* α-Al2O3 (space group R-3c), Rh on Al's site, charge -3, spin 1/2, about C1 symmetry, nucleus: O with 4 Al at 1.85 to 2.00 Å, 2.97 Å from the atom with the most spin: DFT-HSE06 (remark: this charge is never the stable one) ¹⁷O isotropic hyperfine coupling constant -16.4 MHz, anisotropic ¹⁷O hyperfine coupling constant b (A∥ = a + 2b) -2.48 MHz, ¹⁷O nuclear quadrupole coupling e²Qq/h 2.23 MHz, EFG asymmetry parameter η 0.19, integrated spin magnetization in the atom's Voronoi volume 0.024 electrons, s-orbital spin population in the atom's PAW sphere 0.002 electrons
* monoclinic ZrO2 (space group P21/c), Al on Zr's site next to a vacancy of O, charge 0, spin 1/2, on the O site with 3 Zr at a mean 2.09 Å, about C1 symmetry, nucleus: O with 1 Al at 1.92 Å and 2 Zr at 2.04 to 2.07 Å, 3.7 Å from the atom with the most spin: DD-PBE0 on HSE06 geometries ¹⁷O isotropic hyperfine coupling constant -12.2 MHz, anisotropic ¹⁷O hyperfine coupling constant b (A∥ = a + 2b) -2.18 MHz, integrated spin magnetization in the atom's Voronoi volume 0.035 electrons
* monoclinic HfO2 (space group P2_1/c, #14), Nb_Hf-N_i, charge -1, spin 1/2, about C1 symmetry, nucleus: O with 1 N at 1.43 Å, 1 Nb at 2.00 Å and 3 Hf at 2.44 to 2.86 Å, part of the defect, 2.0 Å from the atom with the most spin: r²SCAN on HSE06 geometries (remark: this charge is never the stable one; in a test radical the isotropic part was over 25% off the all-electron value) ¹⁷O isotropic hyperfine coupling constant 0.40 MHz, anisotropic ¹⁷O hyperfine coupling constant b (A∥ = a + 2b) 2.82 MHz